## amorphous mixed oxide of indium, gallium and zinc in the atomic proportions 3:1:1, Zn atom (neighbours O at 1.96, 2.01 and 2.03 Å; H at 1.68 Å; nearest metal In at 3.09 Å; 1.68 Å from the defect) at an O vacancy holding one H (charge -1; as H on metal; the missing O was bonded to 2 In and 2 Zn; nearest metals Zn at 1.9 Å, In at 2.2 Å, In at 2.3 Å, Zn at 2.3 Å and Zn at 3.0 Å)
DFT-r2SCAN results
remark: not checked against measurements; a learned potential made the glass; it may ionize in a larger cell; metals trap two of the electrons, and in HSE06 such forms are almost never as stable as charge +1; without the cell's charged background, about 0.2 eV higher per unit of positive charge; with the core hole its sign may differ
initial-state Zn 1s core-level binding energy shift relative to the Zn average in the defect-free film: 0.29 eV
Zn 1s BE shift (initial state only, same atom, defective minus pristine): 0.44 eV

## indium zinc oxide (amorphous, 1 In per 2 Zn), Zn atom (bonded to 4 O; 3.90 Å from the defect) at interstitial H (charge +1; as a hydroxyl; nearest metals Zn at 2.4 Å, Zn at 2.5 Å, Zn at 2.6 Å, In at 2.7 Å and Zn at 3.0 Å)
DFT-r2SCAN results
remark: not checked against measurements; a learned potential made the glass; without the cell's charged background, about 0.2 eV higher per unit of positive charge; with the core hole its sign may differ
initial-state Zn 1s core-level binding energy shift relative to the Zn average in the defect-free film: -0.10 eV
Zn 1s BE shift (initial state only, same atom, defective minus pristine): -0.03 eV